Simulation summary

Cs3Ta2S11 in P2_1/c, monoclinic by r²SCAN+SOC -> valence-band spin-splitting energy 0.00 meV, spin-splitting parameter α of the valence band 0.00 eV Å, SOC-induced conduction-band spin splitting 0.00 meV, conduction-band spin-splitting coefficient α 0.00 eV Å
Cs3Ca2I2Br5 in I4/mmm, tetragonal by r²SCAN+SOC -> valence-band spin-splitting energy 0.00 meV, spin-splitting parameter α of the valence band 0.00 eV Å, SOC-induced conduction-band spin splitting 0.00 meV, conduction-band spin-splitting coefficient α 0.00 eV Å
KNa2InF6 in R3 by r²SCAN+SOC -> valence-band spin-splitting energy 6 meV, SOC-induced conduction-band spin splitting 0.00 meV
Rb5SiO4(OH) in C2/m, monoclinic by r²SCAN+SOC -> valence-band spin-splitting energy 0.00 meV, spin-splitting parameter α of the valence band 0.00 eV Å, SOC-induced conduction-band spin splitting 0.00 meV, conduction-band spin-splitting coefficient α 0.00 eV Å
C15H14O5S in P-1, triclinic by r²SCAN+SOC -> valence-band spin-splitting energy 0.00 meV, spin-splitting parameter α of the valence band 0.00 eV Å, SOC-induced conduction-band spin splitting 0.00 meV, conduction-band spin-splitting coefficient α 0.00 eV Å
Cs2Hg2PdCl8 in C2/m, monoclinic by r²SCAN+SOC -> valence-band spin-splitting energy 0.00 meV, spin-splitting parameter α of the valence band 0.00 eV Å, SOC-induced conduction-band spin splitting 0.00 meV, conduction-band spin-splitting coefficient α 0.00 eV Å
C6H12CaO14P2 in P-1, triclinic by r²SCAN+SOC -> valence-band spin-splitting energy 0.00 meV, spin-splitting parameter α of the valence band 0.00 eV Å, SOC-induced conduction-band spin splitting 0.00 meV, conduction-band spin-splitting coefficient α 0.00 eV Å
RbTlIBr in P4/mmm, tetragonal by r²SCAN+SOC -> valence-band spin-splitting energy 0.00 meV, spin-splitting parameter α of the valence band 0.00 eV Å, SOC-induced conduction-band spin splitting 0.00 meV, conduction-band spin-splitting coefficient α 0.00 eV Å
C6H5O3N in P2_1/m, monoclinic by r²SCAN+SOC -> valence-band spin-splitting energy 0.00 meV, spin-splitting parameter α of the valence band 0.00 eV Å, SOC-induced conduction-band spin splitting 0.00 meV, conduction-band spin-splitting coefficient α 0.00 eV Å
Sr3N2 in C2/m, monoclinic by r²SCAN+SOC -> valence-band spin-splitting energy 0.00 meV, spin-splitting parameter α of the valence band 0.00 eV Å, SOC-induced conduction-band spin splitting 0.00 meV, conduction-band spin-splitting coefficient α 0.00 eV Å
Ba3P2 in Ia-3, cubic by r²SCAN+SOC -> valence-band spin-splitting energy 0.00 meV, spin-splitting parameter α of the valence band 0.00 eV Å, SOC-induced conduction-band spin splitting 0.00 meV, conduction-band spin-splitting coefficient α 0.00 eV Å
C11H12ClN in P2_1, monoclinic by r²SCAN+SOC -> valence-band spin-splitting energy 0.00 meV, SOC-induced conduction-band spin splitting 0.00 meV
ordered PtSe0.5S0.5 in P-4m2, tetragonal by r²SCAN+SOC -> valence-band spin-splitting energy 0.00 meV, SOC-induced conduction-band spin splitting 0.00 meV, conduction-band spin-splitting coefficient α 0.08 eV Å
Rb2PbUO6 in Fm-3m, cubic by r²SCAN+SOC -> valence-band spin-splitting energy 0.00 meV, spin-splitting parameter α of the valence band 0.00 eV Å, SOC-induced conduction-band spin splitting 0.00 meV, conduction-band spin-splitting coefficient α 0.00 eV Å
K2O2 in Immm, orthorhombic by r²SCAN+SOC -> valence-band spin-splitting energy 0.00 meV, spin-splitting parameter α of the valence band 0.00 eV Å, SOC-induced conduction-band spin splitting 0.00 meV, conduction-band spin-splitting coefficient α 0.00 eV Å
ZnF2 in P4_2/nmc, tetragonal by r²SCAN+SOC -> valence-band spin-splitting energy 0.00 meV, spin-splitting parameter α of the valence band 0.00 eV Å, SOC-induced conduction-band spin splitting 0.00 meV, conduction-band spin-splitting coefficient α 0.00 eV Å
PaHTe2 in R3m by r²SCAN+SOC -> valence-band spin-splitting energy 58 meV, SOC-induced conduction-band spin splitting 56 meV
BiSb3Te6 in R-3m, rhombohedral by r²SCAN+SOC -> valence-band spin-splitting energy 0.00 meV, spin-splitting parameter α of the valence band 0.00 eV Å, SOC-induced conduction-band spin splitting 0.00 meV, conduction-band spin-splitting coefficient α 0.00 eV Å
CsBa2PaS5 in Immm, orthorhombic by r²SCAN+SOC -> valence-band spin-splitting energy 0.00 meV, spin-splitting parameter α of the valence band 0.00 eV Å, SOC-induced conduction-band spin splitting 0.00 meV, conduction-band spin-splitting coefficient α 0.00 eV Å
Tl2BaCeCl8 in Pmmm, orthorhombic by r²SCAN+SOC -> valence-band spin-splitting energy 0.00 meV, spin-splitting parameter α of the valence band 0.00 eV Å, SOC-induced conduction-band spin splitting 0.00 meV, conduction-band spin-splitting coefficient α 0.00 eV Å
Tl2Ge3Br8 in C2/m, monoclinic by r²SCAN+SOC -> valence-band spin-splitting energy 0.00 meV, spin-splitting parameter α of the valence band 0.00 eV Å, SOC-induced conduction-band spin splitting 0.00 meV, conduction-band spin-splitting coefficient α 0.00 eV Å
C16H14N2OS in P2_1, monoclinic by r²SCAN+SOC -> valence-band spin-splitting energy 0.00 meV, SOC-induced conduction-band spin splitting 0.00 meV
Fr2NaScCl6 in Fm-3m, cubic by r²SCAN+SOC -> valence-band spin-splitting energy 0.00 meV, spin-splitting parameter α of the valence band 0.00 eV Å, SOC-induced conduction-band spin splitting 0.00 meV, conduction-band spin-splitting coefficient α 0.00 eV Å
Sr3HfGe2O9 in P-3m1, trigonal by r²SCAN+SOC -> valence-band spin-splitting energy 0.00 meV, spin-splitting parameter α of the valence band 0.00 eV Å, SOC-induced conduction-band spin splitting 0.00 meV, conduction-band spin-splitting coefficient α 0.00 eV Å
KPb2(CO3)2F in P6_3/mmc, hexagonal by r²SCAN+SOC -> valence-band spin-splitting energy 0.00 meV, spin-splitting parameter α of the valence band 0.00 eV Å, SOC-induced conduction-band spin splitting 0.00 meV, conduction-band spin-splitting coefficient α 0.00 eV Å
Rb2BrF in P4/nmm, tetragonal by r²SCAN+SOC -> valence-band spin-splitting energy 0.00 meV, spin-splitting parameter α of the valence band 0.00 eV Å, SOC-induced conduction-band spin splitting 0.00 meV, conduction-band spin-splitting coefficient α 0.00 eV Å
RbLuO2 in R-3m, rhombohedral by r²SCAN+SOC -> valence-band spin-splitting energy 0.00 meV, spin-splitting parameter α of the valence band 0.00 eV Å, SOC-induced conduction-band spin splitting 0.00 meV, conduction-band spin-splitting coefficient α 0.00 eV Å
C16H11Cl2NOS in P-1 by r²SCAN+SOC -> valence-band spin-splitting energy 0.00 meV, spin-splitting parameter α of the valence band 0.00 eV Å, SOC-induced conduction-band spin splitting 0.00 meV, conduction-band spin-splitting coefficient α 0.00 eV Å
K2Zn2BiSb in P-6m2 by r²SCAN+SOC -> valence-band spin-splitting energy 0.00 meV, SOC-induced conduction-band spin splitting 0.00 meV
C15H22AlNO in P-1, triclinic by r²SCAN+SOC -> valence-band spin-splitting energy 0.00 meV, spin-splitting parameter α of the valence band 0.00 eV Å, SOC-induced conduction-band spin splitting 0.00 meV, conduction-band spin-splitting coefficient α 0.00 eV Å
Rb3SbSe4 in Pnma, orthorhombic by r²SCAN+SOC -> valence-band spin-splitting energy 0.00 meV, spin-splitting parameter α of the valence band 0.00 eV Å, SOC-induced conduction-band spin splitting 0.00 meV, conduction-band spin-splitting coefficient α 0.00 eV Å
CsNaPtH6 in P312, trigonal by r²SCAN+SOC -> valence-band spin-splitting energy 190 meV, SOC-induced conduction-band spin splitting 3 meV, conduction-band spin-splitting coefficient α 0.12 eV Å